formula	space group	system	theory	highest power factor normalised by the relaxation time at room temperature with a Seebeck coefficient of magnitude no less than 100 microvolts per K [×10¹⁰ W/(m K² s)]	highest power factor normalised by the relaxation time at 600 K with a Seebeck coefficient of magnitude no less than 100 microvolts per K [×10¹⁰ W/(m K² s)]	highest power factor normalised by the relaxation time at 900 K with a Seebeck coefficient of magnitude no less than 100 microvolts per K [×10¹⁰ W/(m K² s)]
ordered MgTe0.5Se0.5	Cm	negative charge carriers (e⁻)	HSE06+SOC	1.8	5.1	21